At the r2SCAN + T-matrix and Boltzmann transport level, a Re atom occupying an In lattice site ($\mathrm{Re_{In}}$) in GaInO$_{4}$Zn [R3m, No. 160] (ordered cell, 1 × 10²⁰ defects per cm³, each with charge +1 and 3 unpaired electrons, no phonon scattering by free carriers) (remark: this method missed its lab check on dopants that give free carriers; the defect's scattering is probably a little low; leaves out scattering by the defect's spin or reorientation; the real, disordered material conducts heat much less well) shows a mean phonon-defect scattering rate (0.5 THz) of 0.0096 ns⁻¹, a mean phonon-defect scattering rate (1 THz) of 0.14 ns⁻¹, a mean phonon-defect scattering rate (1.5 THz) of 0.69 ns⁻¹, a mean phonon-defect scattering rate (2 THz) of 2.0 ns⁻¹, a mean phonon-defect scattering rate (3 THz) of 42 ns⁻¹ and a mean phonon-defect scattering rate (4 THz) of 23 ns⁻¹.
According to HSE06-D3(BJ)//r2SCAN+rVV10, the reaction O-Ti(NEtMe)3* + H2O → O-Ti(NEtMe)2(OH)* + HNEtMe (co-reactant's ligand exchange; following O-H* + Ti(NEtMe)4 → O-Ti(NEtMe)3* + HNEtMe; the grafted Ti is bonded to one O of the surface) on hydroxylated anatase TiO2(001), with 4.7 terminal OH per nm² (1.28 nm² cell) (remark: r2SCAN+rVV10 missed its lab check on barriers; a barrierless path may exist; a higher saddle may lie on the way; the saddle covers only a later part of the step; the saddle covers only part of the step; the starting surface has a lower form) has a reverse barrier (from an intermediate) of 0.19 eV.